First-principles data

Q: What does HSE12s give for Fe2 La1 Lu1 O6 (#155) (remark: doubtful: it includes the strain energy of another functional's geometry)?
A: The mixing enthalpy with respect to R-3c LaFeO3 and R-3c LuFeO3 is 15.18 meV atom⁻¹.